DFT results

When Sr₄Dy₄AgCu₂AuTe₆Se₆ in Pm is calculated with r2SCAN+rVV10, the bulk modulus is 46 GPa.